Computed values

ωB97M-V//ωB97X-D3(BJ) run on the gas-phase dissociative ionization e⁻ + MoOCl3 → MoOCl2 + Cl⁺ + 2 e⁻ (remark: not checked against measurements) finished: thermodynamic threshold (T = 0 K) = 16.20 eV
HSE06 ΔSCF on r2SCAN geometries run on amorphous InGaZnO4 (a-InGaZnO4), O atom (neighbours Ga at 1.89 Å (which has 5 O), Zn at 2.11 Å (5 O), In at 2.14 Å (5 O), In at 2.29 Å (5 O); 2.58 Å from the defect) at an O vacancy holding one H (charge +1; as H on metal; the missing O was bonded to 3 In and 1 Zn; nearest metals Zn at 1.8 Å, In at 2.2 Å, In at 2.3 Å, In at 2.5 Å and Zn at 3.0 Å) (remark: not checked against measurements; a learned potential made the glass; without the cell's charged background, about 0.2 eV higher per unit of positive charge) finished: oxygen 1s core-level binding energy minus its mean value in the film without defects = 0.28 eV
HSE06 on r2SCAN+rVV10 geometries run on orthorhombic antipolar ZrO2 (space group No. 61, Pbca) containing silicon on 6.25% of its cation sites, epitaxially strained to the (111) plane of the polar phase at +1% biaxial strain, in its own lowest-energy orientation, single Zr30Si2O64 SQS (remark: not checked against measurements; the polar phase is strongly distorted) finished: highest occupied state relative to that of the polar Pca2_1 film (anion alignment) = 0.06 eV, CBM position referenced to the CBM of the polar Pca21 film, using anion alignment = -0.29 eV
scalar-relativistic r2SCAN run on zirconium–xenon neutral-atom pair in isolation, lowest of the calculated electronic states finished: highest occupied molecular orbital energy at a separation of 0.8 Å = -3.52 eV, highest occupied molecular orbital energy at a separation of 0.9 Å = -3.50 eV, highest occupied molecular orbital energy at a separation of 1 Å = -3.30 eV, highest occupied molecular orbital energy at a separation of 1.1 Å = -3.40 eV, highest occupied molecular orbital energy at a separation of 1.2 Å = -3.70 eV, highest occupied molecular orbital energy at a separation of 1.3 Å = -3.57 eV
r²SCAN run on diamond (carbon), complex formed by a carbon interstitial and a carbon interstitial, defect charge of 0 (remark: such values missed their lab check) finished: C 1s BE shift vs. defect-free bulk in the initial-state approximation (single atom 1.8 Å from the defect centre, higher-valued of 2 environments at this distance) = 0.17 eV, initial-state ΔEB(C 1s), defective minus perfect crystal, for a single atom 2.3 Å from the defect centre (lower signed value of 2 site types there) = -0.78 eV, C 1s BE shift vs. defect-free bulk in the initial-state approximation (single atom 2.3 Å from the defect centre, higher-valued of 2 environments at this distance) = 0.20 eV, ΔEB(C 1s) w.r.t. perfect bulk (initial-state approx., 1 atom, 2.5 Å from defect center) = -0.69 eV, initial-state ΔEB(C 1s), defective minus perfect crystal, for a single atom 2.6 Å from the defect centre (lower signed value of 2 site types there) = -0.17 eV, C 1s BE shift vs. defect-free bulk in the initial-state approximation (single atom 2.6 Å from the defect centre, higher-valued of 2 environments at this distance) = 0.40 eV
LAK on r2SCAN geometries run on amorphous Ga2O3 (a-Ga2O3), metal with the most spin at an O vacancy (charge +1) (remark: not checked against measurements; a learned potential made the glass; the isotropic part lacks core polarization; such forms are almost never the stable ones; some sites may ionize in a larger cell; some sites aren't minima in HSE06) finished: isotropic ⁶⁹Ga hyperfine coupling (mean over 35 sites where that is Ga) = 2776 MHz, isotropic ⁶⁹Ga hyperfine coupling (lowest of 35 sites where that is Ga) = 1100 MHz, isotropic ⁶⁹Ga hyperfine coupling (highest of 35 sites where that is Ga) = 5475 MHz, scatter (1σ) of the isotropic ⁶⁹Ga hyperfine coupling (over 35 sites where that is Ga) = 1073 MHz, isotropic ⁶⁹Ga hyperfine coupling (mean over the 26 sites where it's bonded to 3 O) = 3052 MHz, isotropic ⁶⁹Ga hyperfine coupling (mean over the 8 sites where it's bonded to 4 O) = 2016 MHz
r²SCAN run on N-for-O substitution in amorphous In-Ga oxide with 1 In to every 2 Ga, charge -1, as a nitride ion, with N bonded to Ga at 1.86 Å, Ga at 1.90 Å, Ga at 1.90 Å (remark: a learned potential made the glass) finished: highest harmonic frequency from a partial Hessian of the defect atoms only = 775 cm^-1, atoms-in-molecules (AIM) charge on that nitrogen atom = -1.63 e
PBEsol run on wurtzite AlN co-doped with Zn (16.7% of cation sites) and Si (16.7% of cation sites), film orientation (0001), -1% biaxial strain, Al32Zn8Si8N48 simulation cell, one quasi-random structure (remark: the same calculation in r2SCAN+rVV10 missed its lab check) finished: electronic dielectric constant in the basal plane = 4.84, ion-clamped dielectric constant parallel to c = 5.09
r2SCAN on r2SCAN+rVV10 geometries run on pristine Mo(110), surface Mo atom (bonded to 10 Mo, and to Hf and I of the adsorbate; level with the adsorbate-free surface's top heavy atom; one of 4 alike) beside intact adsorbed HfI4, θ = 0.89 nm⁻² (remark: partly dissociated, with a bond stretched by over 18%) finished: Bader atomic charge q(Mo) in the electronic ground state = -0.05 e, atoms-in-molecules (AIM) charge on Mo with the core vacancy present and its charge counted = -0.51 e, highest minus lowest initial-state Mo 3d5/2 core-level shift (CLS) among like atoms = 0.27 eV
HSE06-D3(BJ)//r2SCAN+rVV10 run on α-cristobalite SiO2(101) with 4.9 single silanols per nm², reaction O-WF5* + SiH4 → O-WHF4* + SiH3F (ligand swap with a co-reactant; following O-H* + WF6 → O-WF5* + HF; the grafted W is bonded to one O of the surface), 1.63 nm² cell (remark: not checked against measurements) finished: adsorption energy prior to reaction, negative for binding = -0.32 eV, reaction energy from separated reactants to separated products = 0.33 eV, energy of reaction from isolated reactants to isolated products, at the best site identified = 0.41 eV, energy of the adsorbed products relative to the separated reactants, before desorption = 0.13 eV, E_des of the gaseous product = 0.21 eV
transition-state theory on HSE06-D3(BJ)//r2SCAN+rVV10 run on amorphous Al2O3 with 7.2 OH per nm², reaction PhCOOH → C7H5O2* + H* (by O-H scission; PhCOOH = benzoic acid), 1.11 nm² cell, gas at 10 Pa (remark: r2SCAN+rVV10 missed its lab check on sticking probabilities; includes a surface proton's move; one patch of a glass that a learned potential made; other bonds change too; the slab has a lower form) finished: log k (base 10, k in s⁻¹) for the surface reaction from the adsorbed state at 250 °C = 10.6
HISS run on m-zirconium oxide, lithium substitutional on zirconium, μ_tot(q = -2) = 1 μB, μ_tot(q = -3) = 0 μB (remark: one charge is never the lowest (negative U); such barriers missed their lab check, and real ones can be far lower) finished: classical thermal barrier for electron capture from the 1D configuration-coordinate model, starting charge state -2 = 1.14 eV, activation barrier for capture of an electron at charge -2, Marcus model = 1.01 eV
PBEsol run on wurtzite GaN co-doped with Ca (16.7% of cation sites) and Ti (16.7% of cation sites), (0001) thin film under -2% biaxial strain, one quasirandom Ga32Ca8Ti8N48 supercell, monodomain state (remark: not checked against measurements) finished: piezoelectric coefficient e33 = 0.73 C/m², piezoelectric coefficient e31 = -0.61 C/m², piezoelectric coefficient e15 = -0.40 C/m², e31,f piezoelectric coefficient of a substrate-clamped film = -0.92 C/m²
ωB97M-V/C-PCM//B3LYP-D4 run on aqueous-phase scission of the titanium–oxygen bond in TiF3-OTi(OH)3 (a molecular model for TiO2) by the F⁻ ion, microsolvated by 3 extra waters, 1 mol/L etchant, metal binds the entering ligand first (remark: this method missed its lab check; the metal has fewer neighbors than in many solids, so may react far more easily than its film; the metal may hold too few waters; ωB97M-V's barriers on metals are below measured ones; forms with a further bridge, which can be much lower, were left out) finished: maximum Gibbs energy rise from the reactants or any minimum to a later transition state at 25 °C = 56.7 kJ mol⁻¹, base-10 logarithm of the per-bond Eyring rate in s⁻¹ at 25 °C and an etchant concentration of 1 mol L⁻¹ = 2.9
r²SCAN run on ZrN (space group Fm-3m), in tension along [100], other stresses relaxed (remark: not checked against measurements; in r2SCAN an instability sets in before the peak) finished: critical engineering strain εc at peak tensile stress = 12.5 %
ωB97M-V//PBE0-D3(BJ) run on gas-phase reaction Al(C2H5)2Br → AlH(C2H5)Br + C2H4 (remark: this method missed its lab check) finished: reaction enthalpy at 298 K = 125.8 kJ mol⁻¹